DFT results

compound & space group & case & method & remark & result \\
\hline
β-Si$_{3}$N$_{4}$ & P6$_{3}$/m & C$_{\mathrm{i}}$, charge state -2, C1 symmetry & PBEsol at r2SCAN's lattice & - & length of the defect's C-N bond 1.488 Å \\
clean Cu(111) & - & C atom (in C6H6N; bonded to N and 2 C) of the adsorbed product of the step aniline → NHPh* + H* (aniline dissociates at a bond to H), surface coverage 1.14 nm⁻² & r2SCAN+rVV10 & the product may have lower forms & d(C–N) 1.41 Å; length of the C–C bond 1.41 Å; height along the surface normal, measured from the adsorbate-free slab's topmost heavy atom 2.3 Å \\